Calculated properties

Compound & Symmetry & Case & Method & Remark & Formation energy [eV] \\
\hline
ordered In0.5Ga0.5As & P1, No. 1 & V_As^0 center (site 3 of 6), 24-atom cell, μi = μi(pure element) & LDA & doubtful: it includes the strain energy of another functional's geometry & 2.65 \\
InSi2VO8 & I-4m2, No. 119 & neutral vanadium on the Si site (site 1 of 2), 36-atom cell, μi = μi(pure element) & PBE & - & 0.12 \\
C15 Ni2Sc & - & Ni_Sc^0 center, 24-atom cell, Ni-rich growth conditions & MACE-MPA-0 (machine-learned potential) & - & -0.52 \\
ordered AlAs0.5P0.5 & P-4m2, No. 115 & Al_As^0 center, 32-atom cell, μi = μi(pure element) & MACE-MPA-0 (machine-learned potential) & - & 2.68 \\
zinc-blende CdSe & - & Cd_Se^0 center, 32-atom cell, Cd-rich growth conditions & PET-OMat-S (machine-learned potential) & - & 1.90 \\
WSSe & - & neutral S vacancy in a sheet, 36-atom cell, from the pure elements & PBE & doubtful: it includes the strain energy of another functional's geometry & 2.86 \\
rock-salt SnSe & Fm-3m, No. 225 & V_Se^0 center, 32-atom cell, Sn-rich growth conditions & MACE-MPA-0 (machine-learned potential) & - & 0.95 \\
GaInBP3 & P3m1, No. 156 & V_B^0 center, 24-atom cell, μi = μi(pure element) & MACE-MPA-0 (machine-learned potential) & - & -0.09 \\